DFT results

compound & symmetry & theory & result \\
\hline
Ge2 La3 Zn2 & Immm, No. 71 & r2SCAN & field gradient Vzz (Zn) 4.60 ×10²¹ V/m²; field gradient's asymmetry (Zn) 0.72; quadrupole coupling size (Zn) 13.6 MHz; highest NQR line (Zn) 3.76 MHz; field gradient Vzz (Ge) -3.25 ×10²¹ V/m²; field gradient's asymmetry (Ge) 0.06 \\
Al1 Cu2 Fe1 O7 Sr2 & Ima2, No. 46 & r²SCAN+U shifted to the HSE06 gap & refractive index at long wavelengths 2.06; electronic permittivity 4.26; refractive index at 589 nm 2.17; birefringence at long wavelengths 0.238; birefringence at 589 nm 0.332; Abbe number 12 \\
Ac1 Ga2 Pd2 Sc1 & P-3m1, No. 164 & r2SCAN & colour CIELAB (L*) 71; colour CIELAB (a*) 4; colour CIELAB (b*) 1; colour CIELAB (C*) 4 \\
Ba3 P1 Pd1 & P21/c, No. 14 & r²SCAN+rVV10 & field gradient Vzz (P) 1.12 ×10²¹ V/m²; field gradient's asymmetry (P) 0.90 \\
EuCu2Si2 & I4/mmm & r2SCAN & nearest neighbours (Cu–Si) 2.40 Å; nearest neighbours (Si–Si) 2.40 Å; nearest neighbours (Eu–Si) 3.13 Å \\
BaAuIn2Al & I4mm & r2SCAN & resistivity times mean free path along worst axis 20.2 ×10⁻¹⁶ Ω m² \\
Ca1 Ni3 Si2 & C2/m, No. 12 & r2SCAN & nearest neighbours (Ni–Si) 2.23 Å; nearest neighbours (Ca–Si) 3.04 Å \\
Ba2 Cu1 Rh1 & R3m, No. 160 & r²SCAN+rVV10 & mean Bader basin volume (Ba) 45.2 Å³; mean Bader basin volume (Rh) 28.0 Å³; mean Bader basin volume (Cu) 19.7 Å³ \\
Rb2PbU3S8 & R3m & r²SCAN+rVV10 & electron density of states mass 5.4 m_e; effective density of conduction states at 300 K 3.1e+20 per cm³; distance to the next conduction band of its spin 0.04 eV; distance to the conduction bottom of the other spin 0.64 eV; hole mass 11 m_e; hole density of states mass 7.5 m_e \\
Ag5 F12 Ni2 & C2/m, No. 12 & HSE06 & computed least direct gap 1.51 eV \\
NiPaSn2S5 & Cmc21 & r²SCAN+rVV10 & nearest neighbours (Ni–S) 2.25 Å; nearest neighbours (Pa–S) 2.62 Å; nearest neighbours (Sn–S) 2.62 Å \\
Ba1 Ca2 Se4 Sr1 & P2/m, No. 10 & r²SCAN+rVV10 & electron mass (at 4° from [10−1]) 0.40 m_e; electron mass (across that direction) 0.46 m_e \\
Ir2 Ti1 & Cmmm, No. 65 & r2SCAN & absorption of a small sphere in water (400 to 700 nm) 6.7 μm²/μm³; absorption of a small sphere in water (700 to 1350 nm) 4.0 μm²/μm³ \\
melilite-type Ba2FeGe2O7 & - & r²SCAN+U & bulk modulus 80 GPa \\
Bi6 O12 Ta1 & R-3, No. 148 & r2SCAN & permittivity at 633 nm (ε1) 4.9; permittivity at 633 nm (ε2) 0.51 \\
silver hexafluoroantimonate(V) & P-31c, No. 163 & r2SCAN & electrons per atom (filled shells, F 2p) 5.6; band centre from the valence band top (filled shells, F 2p) -4.28 eV \\